First-principles data

At the r2SCAN meta-GGA level, O'3-NaNiO₂ (+0.75% biaxial strain parallel to (001)) shows a maximum distance from Na to its first-shell neighbors of 2.348 angstrom and a strain perpendicular to the (001) plane of -0.441 %.
According to HSE06 hybrid DFT, ordered Cs₀.₅Na₀.₅BiTi₂O₆ (Amm2) (-1.5% biaxial strain parallel to (001)) has a maximum distance from Na to its first-shell neighbors of 2.603 angstrom and a strain perpendicular to the (001) plane of 1.781 %.
At the DFT (PBEsol) level, Na₂FeC₅N₆H₄O₃ (Pnnm) (-3% biaxial strain parallel to (001)) (remark: doubtful) shows a maximum distance from Na to its first-shell neighbors of 2.489 angstrom.
According to r2SCAN meta-GGA, Na6Si2O7 (P2/c) (-1% biaxial strain in the (001) plane) has a maximum distance from Na to its first-shell neighbors of 2.509 angstrom.
At the r2SCAN meta-GGA level, Rb2Na3Br5 (C2/m) (+0.5% uniaxial strain along [001]) shows a maximum distance from Na to its first-shell neighbors of 3.063 angstrom and a mean transverse normal strain of -0.152 %.
According to r2SCAN meta-GGA, ordered NaSi₀.₇₅Ge₀.₂₅ (Pmm2) has a maximum distance from Na to its first-shell neighbors of 3.822 angstrom.
At the HSE06 hybrid DFT level, Na₂HgSnS₂Te₂ (Fmm2) (uniaxial strain ε = +1.5% along [001]) shows a maximum distance from Na to its first-shell neighbors of 2.745 angstrom.